DFT results

We ran r2SCAN+rVV10 on triclinic C15H8BrNS2 [P-1] and found that its energy separation ΔE to the next valence band is 0.36 eV. When orthorhombic O7Sc3Ta [Cmcm] is calculated with r²SCAN, the energy separation ΔE to the next valence band is 0.08 eV. When hexagonal F6GeRb2 [P6_3mc] is calculated with r²SCAN, the energy separation ΔE to the next valence band is 0.00 eV. When rhombohedral CdCl3Na [R-3] is calculated with r2SCAN+rVV10, the energy separation ΔE to the next valence band is 0.00 eV. When Ra2NBr [R-3m] is calculated with r2SCAN+rVV10, the energy separation ΔE to the next valence band is 0.29 eV. We ran r²SCAN on orthorhombic BeO3Sr2 [Cmce] and found that its energy separation ΔE to the next valence band is 0.00 eV. When monoclinic Ba2Br5Cs [P2_1/c] is calculated with r2SCAN+rVV10, the energy separation ΔE to the next valence band is 0.00 eV. When trigonal HfO6SrTe [P-31c] is calculated with r²SCAN, the energy separation ΔE to the next valence band is 0.00 eV. We ran r2SCAN+rVV10 on cubic P2Pb3S8 [P2_13] and found that its energy separation ΔE to the next valence band is 0.00 eV. When triclinic C17H10ClF4N3 [P-1] is calculated with r2SCAN+rVV10, the energy separation ΔE to the next valence band is 0.17 eV. When rhombohedral Ga2HgI2 [R-3m] is calculated with r2SCAN+rVV10, the energy separation ΔE to the next valence band is 1.62 eV. When CsTbTe4 [P4/nbm] is calculated with r2SCAN+rVV10, the energy separation ΔE to the next valence band is 0.76 eV. When monoclinic AgCsN2O6 [C2/m] is calculated with r²SCAN, the energy separation ΔE to the next valence band is 0.00 eV. We ran r2SCAN+rVV10 on K2AtBr5 [P-1] and found that its energy separation ΔE to the next valence band is 0.13 eV. We ran r2SCAN+rVV10 on triclinic C16H18N2O [P-1] and found that its energy separation ΔE to the next valence band is 0.10 eV. When monoclinic C6H9N3OS [P2_1/c] is calculated with r2SCAN+rVV10, the energy separation ΔE to the next valence band is 0.00 eV. We ran r²SCAN on ScNbO4 [C2/m] and found that its energy separation ΔE to the next valence band is 0.00 eV. We ran r²SCAN on RaPbSn [P3m1] and found that its energy separation ΔE to the next valence band is 0.85 eV. When Sr4Ti5Si4O22 [C2/m] is calculated with r²SCAN, the energy separation ΔE to the next valence band is 0.06 eV. We ran r²SCAN on trigonal F6KRbTe [P3] and found that its energy separation ΔE to the next valence band is 1.77 eV. When monoclinic Br8La2Ra [C2/m] is calculated with r2SCAN+rVV10, the energy separation ΔE to the next valence band is 0.02 eV. When MgTe [I4/m] is calculated with r2SCAN+rVV10, the energy separation ΔE to the next valence band is 0.10 eV. When triclinic C4H10TeS2Br4 [P1] is calculated with r2SCAN+rVV10, the energy separation ΔE to the next valence band is 0.70 eV. When monoclinic CaO5Te2 [P2_1/c] is calculated with r²SCAN, the energy separation ΔE to the next valence band is 0.00 eV.